Calculated properties

An O atom (bonded to 1 In, 1 Ga and 1 Zn; 2.86 Å from the defect) at interstitial H (charge -1; as H on metal; nearest metals Zn at 1.7 Å, Zn at 1.8 Å, In at 3.1 Å, In at 3.4 Å and Zn at 3.7 Å) in low-density a-InGaZnO$_{4}$ (ρ = 5.24 g/cm³) was studied in DFT (r2SCAN) (remark: not checked against measurements; a learned potential made the glass; the structure isn't a minimum in HSE06; usually not the lowest form at this charge; includes a lasting rearrangement of the glass; without the cell's charged background, about 0.2 eV higher per unit of positive charge; with the core hole its sign may differ), where its initial-state O 1s core-level shift (CLS) from the mean O binding energy in the defect-free film equals -0.36 eV and its defect-induced initial-state shift in the O 1s binding energy of the same atom equals -0.19 eV.